Calculated properties

r2SCAN gives Pd2GaTe (space group P21/c) a principal component of the electric field gradient at the gallium site of -5.12 ×10²¹ V/m², an asymmetry parameter η of the Ga EFG tensor of 0.68, a Ga quadrupolar coupling magnitude of 21.2 MHz, a maximum gallium nuclear quadrupole resonance (NQR) frequency of 11.4 MHz, a principal component of the electric field gradient at the tellurium site of 15.3 ×10²¹ V/m² and an asymmetry parameter η of the Te EFG tensor of 0.38.

r2SCAN gives Pb5Zr4TiO15 (space group Cm) a principal component of the electric field gradient at the titanium site of 5.61 ×10²¹ V/m², an asymmetry parameter η of the Ti EFG tensor of 0.99, a Ti quadrupolar coupling magnitude of 33.5 MHz and a maximum titanium nuclear quadrupole resonance (NQR) frequency of 6.42 MHz.

r2SCAN predicts that NiRu3As6P2 (space group P2/m) has a principal component of the electric field gradient at the nickel site of 2.30 ×10²¹ V/m², an asymmetry parameter η of the Ni EFG tensor of 0.78, a Ni quadrupolar coupling magnitude of 9.01 MHz, a maximum nickel nuclear quadrupole resonance (NQR) frequency of 4.94 MHz, a principal component of the electric field gradient at the phosphorus site of -7.97 ×10²¹ V/m² and an asymmetry parameter η of the P EFG tensor of 0.02.

r2SCAN+U gives PbCuNiF6 (space group C2/c) a principal component of the electric field gradient at the nickel site of -1.42 ×10²¹ V/m², an asymmetry parameter η of the Ni EFG tensor of 0.21, a Ni quadrupolar coupling magnitude of 5.58 MHz and a maximum nickel nuclear quadrupole resonance (NQR) frequency of 2.81 MHz.

r2SCAN+rVV10 predicts that Sr2Ca2SbAsO (space group I4mm) has a principal component of the electric field gradient at the calcium site of -4.98 ×10²¹ V/m², an asymmetry parameter η of the Ca EFG tensor of 0.04, a Ca quadrupolar coupling magnitude of 4.91 MHz, a maximum calcium nuclear quadrupole resonance (NQR) frequency of 1.05 MHz, a principal component of the electric field gradient at the antimony site of 0.66 ×10²¹ V/m² and an asymmetry parameter η of the Sb EFG tensor of 0.00.

r2SCAN gives HoCoGe2 (space group Cmcm) a principal component of the electric field gradient at the cobalt site of 0.39 ×10²¹ V/m², an asymmetry parameter η of the Co EFG tensor of 0.76, a Co quadrupolar coupling magnitude of 3.92 MHz and a maximum cobalt nuclear quadrupole resonance (NQR) frequency of 0.787 MHz.

r2SCAN gives Ni6AlGe (space group P4/mmm) a principal component of the electric field gradient at the aluminum site of -0.17 ×10²¹ V/m², an asymmetry parameter η of the Al EFG tensor of 0.00, an Al quadrupolar coupling magnitude of 0.605 MHz, a maximum aluminum nuclear quadrupole resonance (NQR) frequency of 0.182 MHz, a principal component of the electric field gradient at the germanium site of -0.23 ×10²¹ V/m² and an asymmetry parameter η of the Ge EFG tensor of 0.00.

r2SCAN+U gives K2NpPuBr8 (space group P-1) a principal component of the electric field gradient at the potassium site of 1.29 ×10²¹ V/m², an asymmetry parameter η of the K EFG tensor of 0.74, a K quadrupolar coupling magnitude of 1.87 MHz and a maximum potassium nuclear quadrupole resonance (NQR) frequency of 1.02 MHz.

r2SCAN predicts that DyFe2Si2 (space group I4/mmm) has a principal component of the electric field gradient at the iron site of -0.98 ×10²¹ V/m², an asymmetry parameter η of the Fe EFG tensor of 0.00, a principal component of the electric field gradient at the silicon site of 1.45 ×10²¹ V/m² and an asymmetry parameter η of the Si EFG tensor of 0.00.

r2SCAN predicts that SmPS4 (space group I41/acd) has a principal component of the electric field gradient at the phosphorus site of 0.35 ×10²¹ V/m² and an asymmetry parameter η of the P EFG tensor of 0.96.

r2SCAN predicts that Li2Ag2MgF6 (space group C2/m) has a principal component of the electric field gradient at the lithium site of 0.024 ×10²¹ V/m², an asymmetry parameter η of the Li EFG tensor of 0.56, a Li quadrupolar coupling magnitude of 0.023 MHz, a maximum lithium nuclear quadrupole resonance (NQR) frequency of 0.012 MHz, a principal component of the electric field gradient at the silver site of -6.59 ×10²¹ V/m² and an asymmetry parameter η of the Ag EFG tensor of 0.65.

r2SCAN predicts that Sr2Co3RuGe4 (space group P-4m2) has a principal component of the electric field gradient at the strontium site of -4.95 ×10²¹ V/m², an asymmetry parameter η of the Sr EFG tensor of 0.11, a Sr quadrupolar coupling magnitude of 36.5 MHz, a maximum strontium nuclear quadrupole resonance (NQR) frequency of 6.08 MHz, a principal component of the electric field gradient at the ruthenium site of 3.19 ×10²¹ V/m² and an asymmetry parameter η of the Ru EFG tensor of 0.07.

r2SCAN+rVV10 predicts that KNaHgI4 (space group P21/m) has a principal component of the electric field gradient at the potassium site of -0.81 ×10²¹ V/m², an asymmetry parameter η of the K EFG tensor of 0.25, a K quadrupolar coupling magnitude of 1.17 MHz, a maximum potassium nuclear quadrupole resonance (NQR) frequency of 0.593 MHz, a principal component of the electric field gradient at the sodium site of -0.52 ×10²¹ V/m² and an asymmetry parameter η of the Na EFG tensor of 0.31.

r2SCAN predicts that Zr2PdC (space group Cmcm) has a principal component of the electric field gradient at the palladium site of 11.2 ×10²¹ V/m², an asymmetry parameter η of the Pd EFG tensor of 0.62, a Pd quadrupolar coupling magnitude of 179 MHz, a maximum palladium nuclear quadrupole resonance (NQR) frequency of 50.4 MHz, a principal component of the electric field gradient at the carbon site of 0.45 ×10²¹ V/m² and an asymmetry parameter η of the C EFG tensor of 0.30.

r2SCAN predicts that HfZrTiPd4As4 (space group Pm) has a principal component of the electric field gradient at the hafnium site of -8.42 ×10²¹ V/m², an asymmetry parameter η of the Hf EFG tensor of 0.24, a Hf quadrupolar coupling magnitude of 686 MHz, a maximum hafnium nuclear quadrupole resonance (NQR) frequency of 146 MHz, a principal component of the electric field gradient at the zirconium site of 4.58 ×10²¹ V/m² and an asymmetry parameter η of the Zr EFG tensor of 0.81.

r2SCAN+rVV10 predicts that Rb2Sn2Te3 (space group C2/c) has a principal component of the electric field gradient at the rubidium site of 2.25 ×10²¹ V/m², an asymmetry parameter η of the Rb EFG tensor of 0.34, a Rb quadrupolar coupling magnitude of 7.26 MHz, a maximum rubidium nuclear quadrupole resonance (NQR) frequency of 3.70 MHz, a principal component of the electric field gradient at the tin site of -11.4 ×10²¹ V/m² and an asymmetry parameter η of the Sn EFG tensor of 0.28.